Task: estimate the harmonic transition-state theory on rev-vdW-DF2 result for the reaction Al(C2H5)2(dmap)* → Al(C2H5)(dmap)* + C2H5* on Al-terminated θ-CuAl2(001) (dmap: 1-dimethylamino-2-propoxide) (remark: this method missed its lab check on barriers).
Answer: log10(k_f/s⁻¹) at 200 °C 7.4, log10(k_f/s⁻¹) at 300 °C 8.3, log10(k_f/s⁻¹) at 400 °C 9.0, log10 k_b (s⁻¹ per site, unit coverages) at 300 °C 6.3 and log10 of the fraction of gas-phase collisions with the surface that lead to reaction at 300 °C 0.0

Q: What does harmonic transition-state theory on r2SCAN+rVV10//rev-vdW-DF2 give for the reaction Si2H6* → 2 SiH3* on Rh(111) precovered with 2.5 Me-amd per nm² (1.57 nm² cell, Me-amd: N,N'-dimethylacetamidinate) (remark: the same calculation in rev-vdW-DF2 missed its lab check on clean surfaces' barriers; it may split as it lands; the path may rise further; only an estimate, as no saddle converged; the slab's lower magnetic state isn't used; further bonds break past the saddle)?
A: The log10(k_f/s⁻¹) at 200 °C is 11.5, the log10(k_f/s⁻¹) at 300 °C is 11.6 and the log10(k_f/s⁻¹) at 400 °C is 11.6.

Q: What does harmonic transition-state theory on rev-vdW-DF2 give for transfer of the cyclo-CCHCHCHCH ligand from the Ir adatom of Ir(cyclo-CCHCHCHCH)* to the Ir(111) surface (remark: this method missed its lab check on barriers; an adsorbate's ring lies on the surface, and has nearly left its metal)?
A: The log10(k_f/s⁻¹) at 200 °C is 2.7, the log10(k_f/s⁻¹) at 300 °C is 4.5 and the log10(k_f/s⁻¹) at 400 °C is 5.8.

Task: estimate the harmonic transition-state theory on RPBE//rev-vdW-DF2 result for the reaction Co(tmeda)Cl2* → CoCl2* + tmeda* on Si-terminated CoSi2(111) precovered with 5.4 CH3 per nm² (1.49 nm² cell, tmeda: tetramethylethylenediamine) (remark: the surface itself rearranges; DFT didn't follow the whole path; may be too fast, as any rise to the separated fragments isn't counted).
Answer: log10(k_f/s⁻¹) at 200 °C 0.3, log10(k_f/s⁻¹) at 300 °C 2.4 and log10(k_f/s⁻¹) at 400 °C 3.9

Task: estimate the harmonic transition-state theory on rev-vdW-DF2 result for the reaction Ru(CH2CHCHCH2)(PhEt)* → Ru(CH2CHCHCH2)* + PhEt* on Ru(0001) (PhEt: ethylbenzene) (remark: this method missed its lab check on barriers; a bond is so stretched that an adsorbate may be little more than its pieces).
Answer: log10(k_f/s⁻¹) at 200 °C 9.8, log10(k_f/s⁻¹) at 300 °C 10.2 and log10(k_f/s⁻¹) at 400 °C 10.5

Q: What does harmonic transition-state theory on r2SCAN+rVV10//rev-vdW-DF2 give for TiI4* dissociation to TiI3* + I* on the Ti5Si3(0001) surface exposing both Si and Ti (remark: the same calculation in rev-vdW-DF2 missed its lab check on barriers; run without spin, with rev-vdW-DF2's change with spin added; the program warned about an electronic state; it probably has a faster way to split; no saddle, as the path falls straight to the products; further bonds break past the saddle)?
A: The log10(k_f/s⁻¹) at 200 °C is 13.0, the log10(k_f/s⁻¹) at 300 °C is 13.1, the log10(k_f/s⁻¹) at 400 °C is 13.1 and the log10 k_b (s⁻¹ per site, unit coverages) at 300 °C is -7.3.

Q: What does harmonic transition-state theory on r2SCAN+rVV10//rev-vdW-DF2 give for the reaction Ni(dmap)2* → Ni(CH3N(CH3)CH2C(CH3)O)(dmap)* + H* on Al-terminated Ni2Al3(10-11) (dmap: 1-dimethylamino-2-propoxide) (remark: the same calculation in rev-vdW-DF2 missed its lab check on barriers)?
A: The log10(k_f/s⁻¹) at 200 °C is 0.6, the log10(k_f/s⁻¹) at 300 °C is 2.9, the log10(k_f/s⁻¹) at 400 °C is 4.6 and the log10 of the fraction of gas-phase collisions with the surface that lead to reaction at 300 °C is 0.0.

Q: What does harmonic transition-state theory on optB88-vdW//rev-vdW-DF2 give for the dissociation of adsorbed CH3F into adsorbed CH3 and adsorbed F on the Si-terminated (021) surface of ZrSi2 (c < a < b setting) (remark: the same calculation in rev-vdW-DF2 missed its lab check on barriers; a structure isn't fully relaxed)?
A: The log10(k_f/s⁻¹) at 200 °C is 6.1, the log10(k_f/s⁻¹) at 300 °C is 7.4, the log10(k_f/s⁻¹) at 400 °C is 8.4, the log10 k_b (s⁻¹ per site, unit coverages) at 300 °C is -14.8 and the log10 of the fraction of gas-phase collisions with the surface that lead to reaction at 300 °C is -4.8.

Task: estimate the harmonic transition-state theory on r2SCAN+rVV10//rev-vdW-DF2 result for the reaction MoH2(EtCp)2* → MoH2(cyclo[C(CH2CH2)CHCHCHCH])(EtCp)* + H* on Mo(110) precovered with 9.1 H per nm² (1.75 nm² cell) (remark: the same calculation in rev-vdW-DF2 missed its lab check on clean surfaces' barriers; an adsorbate's ring lies on the surface, and has nearly left its metal; may be too fast, as any rise to the separated fragments isn't counted).
Answer: log10(k_f/s⁻¹) at 200 °C 3.2, log10(k_f/s⁻¹) at 300 °C 4.7 and log10(k_f/s⁻¹) at 400 °C 5.8

Q: What does harmonic transition-state theory on rev-vdW-DF2 give for Cl loss from MoOCl4* to give MoOCl3* and Cl* on the Si-terminated (110) facet of Mo3Si already carrying 14.8 O adatoms per nm² (1.35 nm² cell) (remark: this method missed its lab check on clean surfaces' barriers; the surface itself rearranges; an adsorbed state may be short-lived; only a state on top of the layer, and a chemisorbed one may have been missed; it may split as it lands; the layer has a lower arrangement that the search missed; the layer rearranges into a higher form than its reference, and a lower one may exist; may be too fast, as any rise to the separated fragments isn't counted)?
A: The log10(k_f/s⁻¹) at 200 °C is 5.0, the log10(k_f/s⁻¹) at 300 °C is 6.2 and the log10(k_f/s⁻¹) at 400 °C is 7.1.

Q: What does harmonic transition-state theory on rev-vdW-DF2 give for Si(CH3)2(CHCH2)* → Si(CH3)(CHCH2)* + CH3* on the Al/Cu-terminated η2-CuAl(001) surface, indexed with b < c < a (remark: this method missed its lab check on barriers; the saddle has no imaginary mode on a rigid slab; the surface itself rearranges)?
A: The log10(k_f/s⁻¹) at 200 °C is 1.2, the log10(k_f/s⁻¹) at 300 °C is 3.3, the log10(k_f/s⁻¹) at 400 °C is 4.7 and the log10 k_b (s⁻¹ per site, unit coverages) at 300 °C is 4.2.

Q: What does harmonic transition-state theory on r2SCAN+rVV10//rev-vdW-DF2 give for AlHCl* dissociation to AlCl* + H* on the RuAl(110) surface exposing both Al and Ru (remark: the same calculation in rev-vdW-DF2 missed its lab check on barriers; the slab's lower magnetic state isn't used)?
A: The log10(k_f/s⁻¹) at 200 °C is 12.3, the log10(k_f/s⁻¹) at 300 °C is 12.5 and the log10(k_f/s⁻¹) at 400 °C is 12.6.

Q: What does harmonic transition-state theory on r2SCAN+rVV10//rev-vdW-DF2 give for SiI3OCH(CH3)2* → CH3CH(CH3)O* + SiI3* on TiSi2(021) (C49, Si-term., a < c < b) (remark: the same calculation in rev-vdW-DF2 missed its lab check on barriers; only an estimate, as no saddle converged; further bonds break past the saddle)?
A: The log10(k_f/s⁻¹) at 200 °C is 9.1, the log10(k_f/s⁻¹) at 300 °C is 9.5, the log10(k_f/s⁻¹) at 400 °C is 9.8 and the log10 of the fraction of gas-phase collisions with the surface that lead to reaction at 300 °C is -2.8.

Task: estimate the harmonic transition-state theory on RPBE//rev-vdW-DF2 result for the reaction Hf(N(CH3)2)3(Cp)* → Hf(CH3NCH2)(N(CH3)2)2(Cp)* + H* on Hf/N-terminated HfN(100) (remark: the reactant is unbound in this method, so this means little).
Answer: log10(k_f/s⁻¹) at 200 °C 1.8, log10(k_f/s⁻¹) at 300 °C 3.8 and log10(k_f/s⁻¹) at 400 °C 5.2

Q: What does harmonic transition-state theory on RPBE//rev-vdW-DF2 give for the surface reaction WO(C2H5)Cl3(ads) + H(ads) → WOCl3(ads) + C2H6(ads) on W(110) (remark: a lower path, on which other bonds change too, may exist; the barrier may be far too high, as the path may not begin at the reactant's lowest pose)?
A: The log₁₀(k_1/s⁻¹), forward step, per site with θ = 1 for each adsorbed reactant, T = 200 °C is -1.0, the log₁₀(k_1/s⁻¹), forward step, per site with θ = 1 for each adsorbed reactant, T = 300 °C is 1.4, the log₁₀(k_1/s⁻¹), forward step, per site with θ = 1 for each adsorbed reactant, T = 400 °C is 3.2 and the log10 k_b (s⁻¹ per site, unit coverages) at 300 °C is -6.9.

Task: estimate the harmonic transition-state theory on RPBE//rev-vdW-DF2 result for the surface reaction CH3NCHC(CH2)OH_ads → CH3NCHC(CH2)O_ads + H_ads on NiSi(010) terminated by both Ni and Si atoms (axis convention b < a < c).
Answer: log10(k_f/s⁻¹) at 200 °C 10.9, log10(k_f/s⁻¹) at 300 °C 11.3, log10(k_f/s⁻¹) at 400 °C 11.6, log10 k_b (s⁻¹ per site, unit coverages) at 300 °C 3.4 and log10 of the fraction of gas-phase collisions with the surface that lead to reaction at 300 °C 0.0

Q: What does harmonic transition-state theory on rev-vdW-DF2 give for the reaction Al(C2H5)* + H* → Al* + C2H6* on Al-terminated D023-ZrAl3(110) (remark: this method missed its lab check on barriers)?
A: The log₁₀(k_1/s⁻¹), forward step, per site with θ = 1 for each adsorbed reactant, T = 200 °C is -5.6, the log₁₀(k_1/s⁻¹), forward step, per site with θ = 1 for each adsorbed reactant, T = 300 °C is -2.3, the log₁₀(k_1/s⁻¹), forward step, per site with θ = 1 for each adsorbed reactant, T = 400 °C is 0.0 and the log10 k_b (s⁻¹ per site, unit coverages) at 300 °C is -3.5.